DFT results

At the DD-RSH-CAM level, interstitial Ta in zinc-blende BP in F-43m (remark: a lower state may be missing; this method missed its lab check on levels) shows a zero-phonon transition energy for hole capture by the q = 0 defect of 1.14 eV, a relaxation energy E$_{rel}$ (hole capture, initial charge 0) of 0.08 eV, an emission maximum assuming radiative hole capture by a center of charge 0 of 1.06 eV and a PL FWHM (300 K, hole capture, initial charge 0) of 0.15 eV.
According to CCSD(T)//ωB97X-D3(BJ), gaseous Cp (name: cyclopentadienyl radical) has an adiabatic ionisation energy of 8.39 eV and an adiabatic electron affinity (AEA) of 1.81 eV.
At the r²SCAN+rVV10 on rescaled r²SCAN geometries level, one F atom captured by the Ta monovacancy in cubic TaC in Fm-3m (F next to 5 Ta and 7 C, host C displaced off the lattice sites, including the vacancy's formation, F taken from F2 gas, removed Ta referred to the pure element) (remark: not checked against measurements) shows an E$_{sol}$ (no ZPE) of 3.20 eV and a zero-point-corrected dissolution energy (zero-point term from r²SCAN) of 3.21 eV.
At the PBE0-D3(BJ) level, the gas-phase reaction Zr(CF3)(NMe2)3 → Zr(CF3)(NMe2)2 + NMe2 shows a Zr-N bond length to the leaving ligand in the reactant of 2.021 angstrom, a total Wiberg-Mayer bond order to the dissociating ligand of 1.05, a relaxed force constant of the bond that breaks of 306 N/m, a q$_{Bader}$(leaving ligand) in the reactant of -0.54 e and a D$_{e}$ (frozen fragment geometries) of 414 kJ/mol.
At the RPBE//rev-vdW-DF2 level, the reaction Ir(CH2CHCH2)3(g) + 9 (CH3)2NNH2(g) → Ir(s) + 9 CH3NCH2(g) + 9 HCN(g) + 33/2 H2(g) (remark: this method missed its lab check, putting depositions too far uphill) shows a reaction energy from total electronic energies of 11.71 eV, a Gibbs free energy of reaction at 200 °C and 1 bar partial pressure of each gas of -9.74 eV, a Gibbs free energy of reaction at 300 °C and 1 bar partial pressure of each gas of -13.25 eV and a Gibbs free energy of reaction at 400 °C and 1 bar partial pressure of each gas of -16.81 eV.
According to r2SCAN, an O atom (bonded to 1 In, 1 Ga and 1 Zn; 3.53 Å from the defect) at an O vacancy (charge +2; the missing O was bonded to 2 In and 1 Ga; nearest metals In at 2.2 Å, In at 2.5 Å, Ga at 3.0 Å, Ga at 3.1 Å and In at 3.3 Å) in amorphous InGaZnO_x (In/Ga/Zn molar ratio 3/1/2) (remark: not checked against measurements; a learned potential made the glass; includes a lasting rearrangement of the glass; without the cell's charged background, about 0.2 eV higher per unit of positive charge; with the core hole its sign may differ) has an initial-state oxygen 1s core-electron binding energy minus its mean value in the film without defects of -0.14 eV and an initial-state chemical shift of the O 1s XPS binding energy from the same atom's defect-free value of 0.06 eV.
According to HSE06, trigonal SrAl$_{2}$H$_{2}$ in P-3m1 (r2SCAN structure) (remark: its Fermi surface is small, so slight doping could change this greatly) has a G/A (ballistic) across (0001) of 0.0285 ×10¹⁵ S/m², a G/A (ballistic) across (10-10) of 0.0346 ×10¹⁵ S/m², a G/A (ballistic) across (11-20) of 0.0346 ×10¹⁵ S/m² and a G/A (ballistic) across (10-11) of 0.0325 ×10¹⁵ S/m².
According to r2SCAN, Rh_Zr in a-Ru$_{50}$Zr$_{50}$ (mean over sites) (remark: this method missed its lab check; a learned potential made the glass; some hops end in hardly any well; only 1 site gave a value; sites were chosen for an easy hop of the host's atom) has a vacancy-hop activation energy relative to Zr self-diffusion (migration barrier difference minus binding energy) of 0.12 eV.
According to LC-ωPBE-D3(BJ)/SMD//B3LYP-D4, the aqueous oxidation of the Ga-As bond of GaCl2(H2O)-AsH2 (a cluster model of GaAs) by Br2 (3 further explicit waters, etchant at 1 mol/L, multistep oxidation) (remark: this method missed its lab check; no saddle was found, so a constrained structure stands in for it; includes the metal's uptake of water; the metal may hold too few waters) has a G(TS3) − ΣG(isolated reactants) for As–Br bond making with H transfer at 25 °C of -97.7 kJ/mol.
According to HSE06, a substitutional antimony impurity at the gallium site in CuAu-I Ga$_{0.5}$Al$_{0.5}$As (an ordered alloy) has a spectral width of the emission at T = 300 K (e⁻ capture, initial q = +2) of 0.26 eV.
According to harmonic transition-state theory on optB88-vdW//rev-vdW-DF2, cyclo[CH(SiCl$_{3}$)CHCHCHCH]* ⟶ (Cp)* + SiCl$_{3}$* on CoSi$_{2}$(110) with mixed Co/Si termination (remark: the same calculation in rev-vdW-DF2 missed its lab check on barriers) has a log10 k$_{f}$(200 °C) in s⁻¹ of -2.1, a log10 k$_{f}$(300 °C) in s⁻¹ of 0.9, a log10 k$_{f}$(400 °C) in s⁻¹ of 3.0, a log10 of the reverse reaction rate per site in s⁻¹ at unit coverages and 300 °C of -3.0 and a reactive sticking coefficient at 300 °C (log10) of -5.4.
According to HSE06 on r²SCAN geometries, one Co interstitial in organosilicate glass (SiCOH) with one CH3 per Si (mean over cells' lowest sites) (remark: not checked against measurements; the glass is a bond-switching model) has a (+/2+) thermodynamic transition level above the valence band edge of 1.97 eV, a (0/+) thermodynamic transition level above the valence band edge of 4.27 eV and a (-/0) thermodynamic transition level above the valence band edge of 5.20 eV.